Simulation summary

## Ta₂WSn (Ama2, No. 40)
HSE06 results
electronic density of states near the Fermi level (within about 0.4 eV): 0.313 states/eV per atom